DFT results

zinc diphosphide (Pna21, No. 33) was studied in mBJ, where its m_e* equals 0.53 m_0.